| Formula | Case | Functional | Remark | Classical barrier for electron capture at charge state -2 (configuration-coordinate diagram) [eV] | Nonradiative electron capture barrier in the Marcus approximation, charge state -2 before capture [eV] |
|---|---|---|---|---|---|
| α-quartz SiO$_2$ | Ir dopant on a Si site, net spin 1 μB at charge -2 and 2 μB at charge -3, in a metastable form at charge -2 | r2SCAN | the spin is unsure; a lower electronic state was found; an unsure charge correction; such barriers missed their lab check, and real ones can be far lower | 0.09 | 0.06 |